Crystal & Space group & Theory & Atomic volume [Å3/atom] \\
\hline
Pb2MgF6 & P-3m1 & r²SCAN+rVV10 & 12.8 \\